Computed values

* cubic Nb₆InSb [Pm3̄, no. 200]: DFT-r2SCAN universal anisotropy index 1.8
* Ba3CdRuO6 [R-3c]: r2SCAN shifted to the HSE06 gap direct absorption at 589 nm 11 per μm
* NaIrAsO6 [P-31c]: r2SCAN shifted to the HSE06 gap direct absorption at 589 nm 14 per μm
* wolframite-type InVO₄, interstitial H atom: DD-RSH-CAM transition level above valence band (+1/0) 1.92 eV, transition level below conduction band (+1/0) 1.95 eV
* tetragonal VZn [P4/mmm, no. 123]: r2SCAN+SOC magnetic anisotropy constant 0.045 MJ/m³, magnetic anisotropy energy 0.0077 meV per magnetic atom
* monoclinic Fe₄RhIr [C2/m, no. 12]: DFT-r2SCAN field gradient's asymmetry (Rh) 0.04, field gradient Vzz (Ir) 1.94 ×10²¹ V/m², field gradient's asymmetry (Ir) 0.47, quadrupole coupling size (Ir) 38.3 MHz, highest NQR line (Ir) 19.8 MHz
* cubic CuInCr₄Se₈ [F4̄3m, no. 216], neutral Cr vacancy defect, Cr-rich: DFT-r2SCAN (remark: ends as In on Cr's site, 4.4 Å from a vacancy of In) defect formation energy 3.18 eV
* orthorhombic Zr₅Ir₂Bi₂ [Cmce, no. 64], 193Ir Mössbauer spectrum: DFT-r2SCAN quadrupole splitting (Ir) -2.38 mm/s, field gradient Vzz (Ir) -14.3 ×10²¹ V/m², field gradient's asymmetry (Ir) 0.70
* Te2SO7 [Pmn21], V on Te's site: DD-RSH-CAM transition level above valence band (+1/0) 1.33 eV
* film of orthorhombic FeB(001) on cubic AlP(110): r2SCAN+rVV10 shortest distance across 2.24 Å, interface dipole -0.33 eV
* rhombohedral Sc₄Co₂NiIr [R3̄m, no. 166]: r2SCAN+SOC orbital moments (spins along c, Co) 0.042 μB, orbital moments (spins along c, Ir) 0.039 μB, orbital moments (spins along a, Co) 0.043 μB
* double perovskite Ba₂InNbO₆, W replacing Nb, at the allowed chemical potentials that minimize its formation energy: r2SCAN with HSE06 band edges formation energy with Fermi level at valence band top (charge +1) -3.40 eV, formation energy with Fermi level at valence band top (charge 0) 0.74 eV, formation energy with Fermi level at valence band top (charge -1) 5.33 eV
* orthorhombic Y₂PtSn₄ [Amm2, no. 38]: DFT-r2SCAN field gradient Vzz (Pt) -1.35 ×10²¹ V/m², field gradient's asymmetry (Pt) 0.87
* Hf3PtCu2Zn3 [P-62m]: DFT-r2SCAN field gradient's asymmetry (Hf) 0.44, field gradient Vzz (Pt) 10.6 ×10²¹ V/m², field gradient's asymmetry (Pt) 0.00
* monoclinic Ba₃IrIn₂ [C2/c, no. 15], 193Ir Mössbauer spectrum: DFT-r2SCAN quadrupole splitting (Ir) -6.67 mm/s, field gradient Vzz (Ir) -43.2 ×10²¹ V/m², field gradient's asymmetry (Ir) 0.10
* orthorhombic CoIrSi [Pnma, no. 62]: DFT-r2SCAN field gradient Vzz (Ir) 8.28 ×10²¹ V/m², field gradient's asymmetry (Ir) 0.44